* surface reaction MoF5* → MoF4* + F* on silicon-terminated Mo3Si(110) precovered with 5.9 CH3/nm², surface cell area 1.35 nm²: rev-vdW-DF2 (remark: this method missed its lab check on clean surfaces' barriers; the layer rearranges into a higher form than its reference, and a lower one may exist; the surface itself rearranges; further bonds break past the saddle) forward barrier Ea,fwd, referenced to the adsorbed reactant 0.32 eV
* reaction CoF* → Co* + F* on the Co/Si-terminated CoSi2(110) surface: optB88-vdW//rev-vdW-DF2 (remark: the same calculation in rev-vdW-DF2 missed its lab check) forward barrier Ea,fwd, referenced to the adsorbed reactant 0.67 eV
* reaction ZrCpCl3* → Zr(cyclo[CCHCHCHCH])Cl3* + H* on Al-terminated D023-ZrAl3(110): rev-vdW-DF2 (remark: this method missed its lab check; further bonds break past the saddle) forward barrier Ea,fwd, referenced to the adsorbed reactant 0.88 eV, apparent activation barrier, referenced to the gas-phase reactant -0.76 eV
* the reaction CH2NCCH* → CHCN* + CH2* on Al/Cu-terminated θ-CuAl2(101): r²SCAN+rVV10//rev-vdW-DF2 (remark: the same calculation in rev-vdW-DF2 missed its lab check) forward barrier Ea,fwd, referenced to the adsorbed reactant 1.07 eV, apparent activation barrier, referenced to the gas-phase reactant -1.93 eV
* the reaction SiH3Cl* → SiH2Cl* + H* on Si-terminated TaSi2(10-12) precovered with 7.9 CH3 per nm², 1.53 nm² cell: RPBE//rev-vdW-DF2 (remark: the surface itself rearranges; an adsorbed state may be short-lived; it may split as it lands; the layer has a lower arrangement that the search missed; the reactant is unbound in this method, so this means little) forward barrier Ea,fwd, referenced to the adsorbed reactant 0.08 eV
* the reaction Ru(cymene)(tmm)* → Ru(cyclo[C(CH(CH3)2)CHCHC(CH2)CHCH])(tmm)* + H* on Ru(0001) precovered with 5.0 O per nm², 1.59 nm² cell, cymene: p-cymene, tmm: trimethylenemethane: r²SCAN+rVV10//rev-vdW-DF2 (remark: the same calculation in rev-vdW-DF2 missed its lab check on clean surfaces' barriers) forward barrier Ea,fwd, referenced to the adsorbed reactant 0.48 eV, difference in gas-referenced transition-state energy between the covered and clean surfaces (covered − clean) 0.53 eV
* decomposition of adsorbed cyclo[CH2CH2CH2CHCH2CH2CHCH] to adsorbed 1,5-cyclooctadiene and adsorbed H on Pt(111), cod: 1,5-cyclooctadiene: optB88-vdW//rev-vdW-DF2 (remark: the same calculation in rev-vdW-DF2 missed its lab check) forward barrier Ea,fwd, referenced to the adsorbed reactant 0.91 eV
* elementary step Ir(CH2CHCH2)3* → Ir(CH2CHCH2)2* + CH2CHCH2* on Ir(211) at an O precoverage of 7.7 nm⁻², surface cell area 1.82 nm²: optB88-vdW//rev-vdW-DF2 (remark: the same calculation in rev-vdW-DF2 missed its lab check on clean surfaces' barriers) forward barrier Ea,fwd, referenced to the adsorbed reactant 1.06 eV, apparent activation barrier, referenced to the gas-phase reactant -1.32 eV